Calculated properties

RPBE ΔSCF on r2SCAN+rVV10 geometries run on bare (110)-oriented molybdenum surface, C atom (bonded to H, O and C, and to 2 Mo of the surface) of intact adsorbed MeCHO, surface coverage 0.89 nm⁻² finished: EB(C 1s) (EF = 0, calibrated to one experimental line) = 285.49 eV
r2SCAN ΔSCF on r2SCAN+rVV10 geometries run on amorphous SiO2 surface at a coverage of 4.1 OH per nm², C atom (in C4H12NSi; bonded to 3 H and C; one of 3 alike) of the adsorbed product of the step O-H* + SiH2(NHtBu)2 → O-SiH2(NHtBu)* + tBuNH2, surface coverage 0.69 nm⁻² (remark: its lab check passed, but had no case like this; one small patch, and a learned potential made the glass; the surface is metastable, as it has a lower form; the product may have lower forms) finished: C 1s XPS binding energy referred to the vacuum level of the surface before adsorption and calibrated to a single measured peak = 289.99 eV
PBEsol ΔSCF on r2SCAN+rVV10 geometries run on Ru(0001) slab with an ordered (2×2) overlayer of O adatoms in threefold hcp positions (¼ monolayer), C atom (in C8H10O2Ru; bonded to 2 H, C and Ru; one of 2 alike) of the adsorbed product of the step Ru(dmbd)(CO)3 → Ru(dmbd)(CO)2* + CO* (dmbd = 2,3-dimethylbutadiene), surface coverage 0.99 nm⁻² (remark: its lab check passed, but had no case like this; the product may have lower forms) finished: EB(C 1s) (EF = 0, calibrated to one experimental line) = 283.60 eV
PBEsol ΔSCF on r2SCAN+rVV10 geometries run on 2×1-reconstructed Si(100) slab with both atoms of every dimer singly F-terminated, C atom (in C5H13AlO; bonded to H, O and 2 C) of reacted AlMe2(OiPr) (turned into C5H13AlFO (with F from the slab, on Si)), surface coverage 0.85 nm⁻² (remark: its lab check passed, but had no case like this; other products may be lower; less sure, as electrons probably drifted into a level that the hole pulls down) finished: C 1s XPS binding energy referred to the vacuum level of the surface before adsorption and calibrated to a single measured peak = 292.75 eV
PBEsol ΔSCF on r2SCAN+rVV10 geometries run on bare m-HfO2(-111) surface, C atom (bonded to 3 H and Ga; C-Ga 1.99 Å) of intact adsorbed GaMe3, surface coverage 0.76 nm⁻² (remark: its lab check passed, but had no case like this) finished: C 1s XPS binding energy referred to the vacuum level of the surface before adsorption and calibrated to a single measured peak = 288.63 eV
r2SCAN ΔSCF on r2SCAN+rVV10 geometries run on clean amorphous InGaZnO4 surface, C atom (bonded to 3 H and N; C-N 1.44 Å; one of 7 alike) of intact adsorbed Sn(NMe2)4, surface coverage 0.86 nm⁻² (remark: its lab check passed, but had no case like this; one small patch, and a learned potential made the glass) finished: C 1s XPS binding energy referred to the vacuum level of the surface before adsorption and calibrated to a single measured peak = 291.49 eV
PBEsol ΔSCF on r2SCAN+rVV10 geometries run on bare (0001)-oriented cobalt surface, C atom (bonded to 3 H and Si; one of 2 alike) of intact adsorbed SiMe2(NMe2)2, surface coverage 1.19 nm⁻² (remark: its lab check passed, but had no case like this; the hole is probably overscreened in this small cell) finished: EB(C 1s) (EF = 0, calibrated to one experimental line) = 284.60 eV
r2SCAN ΔSCF on r2SCAN+rVV10 geometries run on clean RuAl(110) surface, C atom (in C11H22HfN3; bonded to 2 C and Hf, and to Al and Ru of the surface) of reacted HfCp(NMe2)3 (split into C11H22HfN3 (on Al and Ru) and H (on Ru)), surface coverage 1.00 nm⁻² (remark: its lab check passed, but had no case like this; other products may be lower) finished: EB(C 1s) (EF = 0, calibrated to one experimental line) = 283.71 eV
RPBE ΔSCF on r2SCAN+rVV10 geometries run on bare Ir(111), C atom (bonded to 3 H and C) of intact adsorbed (1,3-cyclohexadiene)(methylcyclopentadienyl)iridium, coverage 0.98 per nm² (remark: its lab check passed, but had no case like this; partly dissociated, with a bond stretched by over 18%) finished: EB(C 1s) (EF = 0, calibrated to one experimental line) = 284.63 eV
r2SCAN ΔSCF on r2SCAN+rVV10 geometries run on amorphous Al2O3 surface at a coverage of 7.2 OH per nm², C atom (bonded to 3 H and Si; one of 3 alike) of intact adsorbed SiMe3(NMe2), surface coverage 0.90 nm⁻² (remark: its lab check passed, but had no case like this; one small patch, and a learned potential made the glass; the surface is metastable, as it has a lower form) finished: C 1s XPS binding energy referred to the vacuum level of the surface before adsorption and calibrated to a single measured peak = 289.70 eV
RPBE ΔSCF on r2SCAN+rVV10 geometries run on bare TiN(100), C atom (bonded to O, and to Ti of the surface) of intact adsorbed CO, coverage 0.86 per nm² (remark: its lab check passed, but had no case like this) finished: EB(C 1s) (EF = 0, calibrated to one experimental line) = 285.51 eV
r2SCAN ΔSCF on r2SCAN+rVV10 geometries run on β-Si3N4(0001) with 6.0 NH2 and 6.0 NH per nm², C atom (bonded to 3 H and Al; one of 2 alike) of intact adsorbed AlMe2Cl, coverage 0.67 per nm² (remark: its lab check passed, but had no case like this) finished: C 1s XPS binding energy referred to the vacuum level of the surface before adsorption and calibrated to a single measured peak = 287.18 eV
HSE06 ΔSCF on r2SCAN+rVV10 geometries run on gaseous ethoxytrimethylsilane (SiMe3(OEt)), C atom (bonded to 3 H and Si; one of 3 alike), isolated molecule finished: C 1s binding energy (referenced to the vacuum level, calibrated to one measured line) = 289.81 eV, EB(C 1s) − EB(C 1s of C bonded to 4 H in gas-phase CH4) = -1.03 eV
r2SCAN ΔSCF on r2SCAN+rVV10 geometries run on bare (111)-oriented rhodium surface, C atom (bonded to 3 H and Si; C-Si 1.87 Å; one of 3 alike) of intact adsorbed SiMe4, surface coverage 1.01 nm⁻² (remark: its lab check passed, but had no case like this; the hole is probably overscreened in this small cell; a charge-transfer final state, so the main line may lie higher) finished: EB(C 1s) (EF = 0, calibrated to one experimental line) = 284.51 eV